Simulation summary

Crystal	Space group	System	Theory	Remark	Result	experiment
Pb₃TiO₅	P2₁, no. 4	-	r²SCAN+rVV10	-	magnetic moment 0.00 μB/atom	-
Ta₃O₇F	Cmm2, no. 35	gap: HSE06, wavelength: 450, thickness: 500	r²SCAN with independent particles and HSE06's gap, at long wavelengths	-	long-wave refractive index by independent particles 2.134; long-wave birefringence by independent particles 0.310	-
KNa₂AsO₄	I4̄2m, no. 121	-	DFT-r2SCAN	-	lattice thermal conductivity along a at 300 K by the Boltzmann equation in r2SCAN 2.74 W/(m K); lattice thermal conductivity along b at 300 K by the Boltzmann equation in r2SCAN 2.74 W/(m K); lattice thermal conductivity along c at 300 K by the Boltzmann equation in r2SCAN 1.60 W/(m K); free path beyond which half of the heat is carried at 300 K by the Boltzmann equation in r2SCAN 11.6 nm; mean lattice thermal conductivity with one isotope of each element at 300 K by the Boltzmann equation in r2SCAN 2.36 W/(m K); share of the heat-carrying phonons' scattering that is by four-phonon collisions at 300 K by the Boltzmann equation in r2SCAN 24.0 %	-
C40 tantalum digermanide	-	-	r²SCAN+rVV10	-	magnetic moment 0.00 μB/atom	-
gamma′-Ni₃Ga	-	-	DFT-r2SCAN	-	magnetic moment 0.24 μB/atom	Ni3Ga (Pm-3m): saturation moment per atom 0.029 μB (doped with 0.1 at.% Fe; printed per Fe atom, magnetization)
Mg₄CdSe₅	I4̄, no. 82	temperature: 600, bands: hse06, carriers: electrons, doping: 19	r²SCAN's bands fitted to HSE06's (with spin-orbit coupling)	-	band gap of the bands used, in HSE06 with spin-orbit coupling 3.06 eV	-
hafnium titanate	P2₁2₁2, no. 18	compare: mixture	PBEsol against the same mixture relaxed again	-	energy in PBEsol above the mixture of its competing phases 53 meV per atom	-
CdAl₄As₄S	P1, no. 1	-	DD-RSH-CAM with spin-orbit coupling	-	computed excess of the least direct gap over the band gap by DD-RSH-CAM 0.13 eV	-
olivine Mn₂GeS₄	-	-	r²SCAN with the gap of HSE06, with independent particles	-	film's extinction coefficient k at 193 nm 1.50; film's refractive index n at 193 nm 2.64	-
CsMgNbO₄	F4̄3m, no. 216	(311) facet	DFT-r2SCAN	-	surface energy 0.67 J/m2	-
Ba₄In₂Te₂Se₅	P4/mbm, no. 127	(100) facet	r²SCAN+rVV10	-	surface energy 0.53 J/m2	-
ZnSnAsP	Cc, no. 9	-	DFT-HSE06	-	computed least direct gap 1.21 eV	-
LaHg₂	P6/mmm, no. 191	-	r²SCAN+D4	-	bulk modulus 59 GPa	-
Na₃TeF	Pm3̄m, no. 221	-	derived from AMSET without the carriers' screening of phonons (r²SCAN's bands fitted to HSE06's, with spin-orbit coupling), and from the phonons' Boltzmann equation (r²SCAN+rVV10)	-	peak figure of merit with holes at 900 K for the lattice scaled from 300 K 1.20	-
In₅SnSb₃Te	P1, no. 1	-	DFT-r2SCAN	without scattering by electrons	lattice thermal conductivity along a at 300 K by the Boltzmann equation in r2SCAN 5.86 W/(m K); lattice thermal conductivity along b at 300 K by the Boltzmann equation in r2SCAN 5.92 W/(m K); lattice thermal conductivity along c at 300 K by the Boltzmann equation in r2SCAN 5.87 W/(m K); mean lattice thermal conductivity with one isotope of each element at 300 K by the Boltzmann equation in r2SCAN 5.94 W/(m K); lattice thermal conductivity in its best direction at 300 K by the Boltzmann equation in r2SCAN 5.97 W/(m K)	-
In2GeTe	I-42d	-	r²SCAN with spin-orbit coupling	-	inversion energy by r2SCAN (negative if inverted) 0.17 eV	-